With r²SCAN on r²SCAN+rVV10 geometries, we obtain for an N atom (bonded to C and W) of intact adsorbed W(NtBu)2(NMe2)2 on Al2O3(0001) (α phase, clean surface) (surface coverage 0.73 nm⁻²) (remark: less sure, as electrons probably drifted into a level that the hole pulls down) a q_Bader(N) with the core hole (hole charge included) of -1.03 e and an extra electrons in the adsorbate's Bader volumes with the core hole relative to the ground state (overestimate of charge transfer) of 0.28.
Calculations on an O atom (bonded to 3 Ga at 1.91 Å) in amorphous indium gallium zinc oxide with an atomic ratio of In:Ga:Zn = 1:3:6 (no defects, quench #3) with LAK on r²SCAN geometries (remark: such values missed their lab check; a learned potential made the glass) yield a ¹⁷O NMR quadrupolar coupling parameter C_Q of 5.12 MHz.
With LAK + Landauer transport, we obtain for the asymmetric 61.9° grain boundary (1 -5 5)/(-7 -1 1) (Σ17) in L12 Al3Sc (remark: the same calculation in r2SCAN missed its lab check on pure metals' clean boundaries; may depend on the cell's size; a form of nearly equal energy has another resistance) a specific resistance of 1.77 fΩ m², a ⟨R⟩ for electrons impinging from the (1 -5 5) grain of 49.9 %, a ⟨R⟩ for electrons impinging from the (-7 -1 1) grain of 50.6 % and a Landauer conductance per unit cross-sectional area of 0.2836 ×10¹⁵ S/m².
Calculations on an O atom (of a hydroxyl; neighbours Zn at 1.96 Å (which has 4 O), In at 2.11 Å (6 O); H at 0.985 Å; 0.98 Å from the defect) at an O vacancy holding two H (charge +2; as one H on metal and a hydroxyl; the missing O was bonded to 2 Ga and 1 Zn; nearest metals Ga at 1.7 Å, Zn at 1.9 Å, Ga at 2.5 Å, Ga at 3.1 Å and In at 3.5 Å) in amorphous indium gallium zinc oxide with an atomic ratio of In:Ga:Zn = 1:3:2 with LAK on r²SCAN geometries (remark: such values missed their lab check; a learned potential made the glass) yield a ¹⁷O NMR quadrupolar coupling parameter C_Q of -6.09 MHz and an EFG asymmetry parameter η of 0.68.
Calculations on an O atom (bonded to 3 In and 1 Zn at 2.00 to 2.61 Å) in amorphous indium gallium zinc oxide with an atomic ratio of In:Ga:Zn = 2:1:2 (no defects, quench #3) with HSE06 on r²SCAN geometries (remark: such values missed their lab check; a learned potential made the glass) yield a ¹⁷O NMR quadrupolar coupling parameter C_Q of 3.44 MHz.
Calculations on the gas-phase dissociative electron attachment e⁻ + GaMe2(SMe) → GaMe2 + SMe⁻ with ωB97M-V//ωB97X-D3(BJ) (remark: not checked against measurements) yield a 0 K thermochemical threshold energy of 1.76 eV.
Calculations on gaseous Ni(O)H (name: hydridooxonickel) with PBE0-D3(BJ)//ωB97X-D3(BJ) (remark: not checked against measurements) yield an anion vertical detachment energy of 2.68 eV.
Calculations on MoO2F2 + SiH4 → MoO(SiH3)(OH)F2 (addition, gas phase) with CCSD(T)//ωB97X-D3(BJ) (remark: not checked against measurements) yield a ΔHr(T = 298 K) of 56.7 kJ/mol.
With ωB97X-D3(BJ), we obtain for gaseous FeF2(CO)⁺ (sextet, cation of: carbonyldifluoroiron) a net Hirshfeld charge on the Fe atom of 0.98 e, a q_Hirshfeld per F atom of -0.16 e, a CO ligand charge (Hirshfeld) of 0.35 e, an integrated spin density on the Fe atom (Hirshfeld partitioning) of 4.22, a per-atom F Hirshfeld spin population of 0.35 and a Hirshfeld fragment spin population ρ_spin of the carbonyl ligand of 0.08.
Calculations on the H–H complex (H_i–H_i) in beta-silicon nitride (energetically preferred configuration in each charge state) with DD-r²SCAN (remark: the pair may not be bound; not checked against measurements) yield a min eig(Pij), elastic dipole tensor, q = +2, EF − E_VBM = 0 (positive for expansion) of 4.1 eV, an intermediate principal value of the elastic dipole tensor (positive = expansive) for charge state +2, Fermi level at the VBM of 9.2 eV and an elastic dipole tensor, max. principal value (q = +2, EF at VBM, > 0 for expansion) of 9.2 eV.
Calculations on P on Si's site in alpha-quartz SiO2 [P3221] (net spin 1 μB at charge 0 and 0 μB at charge -1, in a metastable form at charge 0) with r²SCAN + one-dimensional multiphonon theory with HSE06 coupling (remark: one charge is never the lowest (negative U); one vibration describes it poorly; such values missed their lab check badly, and real capture can be far faster) yield a direct non-radiative multiphonon capture cross-section for electrons at 300 K, defect initially in charge state 0 of 3.2e-14 cm².
Calculations on the 18 In atoms in amorphous indium gallium zinc oxide with an atomic ratio of In:Ga:Zn = 1:1:2 (no defects, quench #1) with LAK on r²SCAN geometries (remark: such values missed their lab check, which had only other elements; a learned potential made the glass) yield a mean absolute ¹¹⁵In NQCC (C_Q) over all In nuclei of 199 MHz, an average magnitude of C_Q(¹¹⁵In) for the 5 In atoms bonded to 5 O of 203 MHz and an average magnitude of C_Q(¹¹⁵In) for the 11 In atoms bonded to 6 O of 179 MHz.
Calculations on cubic rocksalt (B1) GaN with calcium and hafnium substituting 25% and 25% of the cations, respectively (cell and ions relaxed to zero stress, single Ga24Ca12Hf12N48 SQS cell) with LDA (remark: the same calculation in HSE06 missed its lab check) yield a computed band-gap energy (counting any defect levels) of 1.74 eV.
Calculations on a substitutional Co impurity at the Hf site (Co_Hf) in monoclinic hafnium oxide [P21/c, monoclinic] (spin state with total moment 2 μB for defect charge +1 and 3 μB for defect charge 0, metastable form of the defect at charge 0) with HISS (remark: the same atoms are lower as another defect; the spin is unsure; a lower electronic state was found; this method missed its lab check) yield a charge-state transition level (+1/0) referenced to the VBM of 0.92 eV and a donor ionization energy (+1/0) of 5.66 eV.
With B3LYP-D4/C-PCM, we obtain for the aqueous cleavage of the Si-O bond of SiF3-OSiH3 (a cluster model of SiO2) by HF2⁻ (3 further explicit waters, etchant at 1 mol/L, associative path) (remark: this method missed its lab check; rough, as its top isn't a saddle) a rise in G at 25 °C evaluated between the same two points as the ωB97M-V barrier of 25.0 kJ/mol.
Calculations on one fluorine atom incorporated on the tantalum sublattice of TaSi2 at 1.2 Å below the silicon-terminated (10-12) face (off-site relaxation of F) with RPBE on rescaled rev-vdW-DF2 geometries (remark: the same calculation in rev-vdW-DF2 missed its lab check on pure metals; metastable, as the impurity lies over 1 eV lower away from the site) yield a substitution energy of F for Ta (F referenced to gas-phase HF minus ½ H2, Ta to solid Ta) of 2.26 eV and an energy of segregation from the corresponding site 4.2 Å deep to this site (negative if favorable) of -2.35 eV.